With transition-state theory on rev-vdW-DF2//r²SCAN+rVV10, we obtain for MoO2Br2 adsorbed on native-oxide model for ruthenium consisting of a disordered RuO2 layer on Ru(0001) with 3.8 OH per square nanometre (1.57 nm² cell, gas at 10 Pa) (remark: not checked against measurements; includes a change of the surface's moments; its electronic state is in doubt; one patch of a glass that a learned potential made; the adsorbed molecule has a nearly broken bond) a log10(θ) at adsorption-desorption equilibrium for the intact molecule, 250 °C, reactions ignored of -0.1. With transition-state theory on rev-vdW-DF2//r²SCAN+rVV10, we obtain for HfCl4 adsorbed on a full inhibitor layer of benzoic acid (bound by PhCOOH → C7H5O2* + ½ H2; 2.0 per nm²) on pristine W(110) (1.48 nm² cell, gas at 10 Pa) (remark: not checked against measurements; the inhibitors move aside, over an unknown barrier; with estimated vibrations) a log10(θ) at adsorption-desorption equilibrium for the intact molecule, 250 °C, reactions ignored of -8.2. Calculations on bis(cyclopentadienyl)nickel adsorbed on a full inhibitor layer of aniline (bound by aniline → C6H6N* + ½ H2; 4.5 per nm²) on bare TiN(100) slab (1.78 nm² cell, gas at 10 Pa) with transition-state theory on rev-vdW-DF2//r²SCAN+rVV10 (remark: not checked against measurements; its electronic state is in doubt; with estimated vibrations) yield a log10(θ) at adsorption-desorption equilibrium for the intact molecule, 250 °C, reactions ignored of -9.4. Calculations on MoCl5 adsorbed on a full inhibitor layer of phenol (bound by phenol → C6H5O* + H*; 1.7 per nm²) on amorphous Si3N4 surface with 4.3 NH2 nm⁻² and 4.3 NH nm⁻² (1.16 nm² cell, gas at 10 Pa) with transition-state theory on r²SCAN+rVV10 (remark: not checked against measurements; one patch of a glass that a learned potential made; the slab has a lower form; with estimated vibrations) yield a log10(θ) at adsorption-desorption equilibrium for the intact molecule, 400 °C, reactions ignored of -3.5. With transition-state theory on rev-vdW-DF2//r²SCAN+rVV10, we obtain for RuO4 adsorbed on a full inhibitor layer of isopropanol (bound by iPrOH → C3H7O* + ½ H2; 3.4 per nm²) on bare Cu(111) (1.48 nm² cell, gas at 10 Pa) (remark: not checked against measurements; the inhibitors move aside, over an unknown barrier; with estimated vibrations) a log10(θ) at adsorption-desorption equilibrium for the intact molecule, 250 °C, reactions ignored of 0.0. With transition-state theory on r²SCAN+rVV10, we obtain for methoxo(methyl)bis(methylcyclopentadienyl)hafnium adsorbed on Si(100)-(2×1) with one Si–NH2 and one Si–H per dimer and all Si–NH2 sites along the same edge of the row (1.18 nm² cell, gas at 10 Pa) (remark: not checked against measurements; crowded by its periodic images) a log10(θ) at adsorption-desorption equilibrium for the intact molecule, 250 °C, reactions ignored of -8.5. Calculations on HfCl4 adsorbed on aminated (001) surface of monoclinic HfO2 with bridging NH2 and OH densities of 3.8 and 3.8 nm⁻², respectively (1.06 nm² cell, gas at 10 Pa) with transition-state theory on optB88-vdW//r²SCAN+rVV10 (remark: not checked against measurements; the slab has a lower form) yield a log10(θ) at adsorption-desorption equilibrium for the intact molecule, 250 °C, reactions ignored of 0.0. Calculations on tricarbonyl(2,3-dimethylbutadiene)ruthenium adsorbed on (0001)-oriented 4H-SiC whose topmost Si atoms each carry one OH (0.98 nm² cell, gas at 10 Pa) with transition-state theory on r²SCAN+rVV10 (remark: not checked against measurements; on the hexagonally stacked one of this polytype's two terraces) yield a log10(θ) at adsorption-desorption equilibrium for the intact molecule, 250 °C, reactions ignored of -8.9. Calculations on H2 adsorbed on Cu2O(100) (5.6 bridging OH/nm², a model of copper's native oxide) after O-H* + WCl5 → O-WCl4* + HCl, with its product in place (1.43 nm² cell, gas at 10 Pa) with transition-state theory on r²SCAN+rVV10 (remark: not checked against measurements) yield a log10(θ) at adsorption-desorption equilibrium for the intact molecule, 250 °C, reactions ignored of -9.3. Calculations on bis(ethylcyclopentadienyl)ruthenium adsorbed on a full inhibitor layer of butylphosphonic acid (bound by BuPO3H2 → PC4H10O3* + ½ H2; 5.4 per nm²) on pristine Co(0001) (1.47 nm² cell, gas at 10 Pa) with transition-state theory on optB88-vdW//r²SCAN+rVV10 (remark: not checked against measurements; with estimated vibrations) yield a log10(θ) at adsorption-desorption equilibrium for the intact molecule, 250 °C, reactions ignored of -8.8. Calculations on diethylzinc adsorbed on a full inhibitor layer of (dimethylamino)trimethylsilane (bound by SiMe3(NMe2) + H* → SiC3H9* + C2H7N; 2.7 per nm²) on a-Al2O3 (7.2 OH/nm²) (1.11 nm² cell, gas at 10 Pa) with transition-state theory on ωB97M-V//r²SCAN+rVV10 (remark: not checked against measurements; one patch of a glass that a learned potential made; the slab has a lower form; with estimated vibrations) yield a log10(θ) at adsorption-desorption equilibrium for the intact molecule, 250 °C, reactions ignored of -5.9. With transition-state theory on optB88-vdW//r²SCAN+rVV10, we obtain for MoO2Cl2 adsorbed on a full inhibitor layer of octylphosphonic acid (bound by OctPO3H2 + OH* → PC8H18O3* + H2O; 4.1 per nm²), less one molecule per cell, on a-SiO2 (4.1 OH/nm²) (1.45 nm² cell, gas at 10 Pa) (remark: not checked against measurements; one patch of a glass that a learned potential made; the reference layer relaxed to a lower form; the slab has a lower form; with estimated vibrations) a log10(θ) at adsorption-desorption equilibrium for the intact molecule, 400 °C, reactions ignored of -9.4. Calculations on tetrakis(dimethylamido)hafnium adsorbed on a full inhibitor layer of 1,3-diisopropylimidazol-2-ylidene (bound by IiPr → C9H15N2* + ½ H2; 1.9 per nm²) on pristine Ru(0001) (1.57 nm² cell, gas at 10 Pa) with transition-state theory on optB88-vdW//r²SCAN+rVV10 (remark: not checked against measurements; with estimated vibrations) yield a log10(θ) at adsorption-desorption equilibrium for the intact molecule, 250 °C, reactions ignored of -7.0. With transition-state theory on optB88-vdW//r²SCAN+rVV10, we obtain for H2O adsorbed on a full inhibitor layer of ethanol (bound by EtOH + OH* → C2H5O* + H2O; 3.4 per nm²) on amorphous MoO3 with an OH density of 4.1 nm⁻², as a model of native Mo oxide (1.46 nm² cell, gas at 10 Pa) (remark: r2SCAN+rVV10 missed its lab check on layers' densities and losses; one patch of a glass that a learned potential made) a log10(θ) at adsorption-desorption equilibrium for the intact molecule, 250 °C, reactions ignored of -8.6. Calculations on tricarbonyl(trimethylenemethane)ruthenium adsorbed on a full inhibitor layer of butylphosphonic acid (bound by BuPO3H2 → PC4H10O3* + H*; 2.8 per nm²), less one molecule per cell, on native cobalt oxide, modelled as wurtzite CoO(0001) with 5.7 bridging OH/nm² (1.40 nm² cell, gas at 10 Pa) with transition-state theory on HSE06-D3(BJ)//r²SCAN+rVV10 (remark: not checked against measurements; with estimated vibrations) yield a log10(θ) at adsorption-desorption equilibrium for the intact molecule, 250 °C, reactions ignored of -5.0. With transition-state theory on optB88-vdW//r²SCAN+rVV10, we obtain for H2 adsorbed on O-MoO2Br*-bearing amorphous TiO2 surface with 4.1 OH per nm², made by O-H* + MoO2Br2 → O-MoO2Br* + HBr (1.46 nm² cell, gas at 10 Pa) (remark: not checked against measurements; one patch of a glass that a learned potential made; the precursor's own reaction is doubtful) a log10(θ) at adsorption-desorption equilibrium for the intact molecule, 250 °C, reactions ignored of -7.0. With transition-state theory on optB88-vdW//r²SCAN+rVV10, we obtain for bis(ethylcyclopentadienyl)ruthenium adsorbed on a full inhibitor layer of butanethiol (bound by BuSH → C4H9S* + ½ H2; 7.0 per nm²) on pristine Rh(111) (0.99 nm² cell, gas at 10 Pa) (remark: not checked against measurements; its electronic state is in doubt; r2SCAN+rVV10's magnetism here may be an artefact; with estimated vibrations) a log10(θ) at adsorption-desorption equilibrium for the intact molecule, 250 °C, reactions ignored of -7.2. Calculations on Mo(CO)6 adsorbed on a full inhibitor layer of hexanethiol (bound by HexSH → C6H13S* + ½ H2; 5.9 per nm²) on pristine Mo(110) (1.54 nm² cell, gas at 10 Pa) with transition-state theory on optB88-vdW//r²SCAN+rVV10 (remark: not checked against measurements; with estimated vibrations) yield a log10(θ) at adsorption-desorption equilibrium for the intact molecule, 250 °C, reactions ignored of -8.7.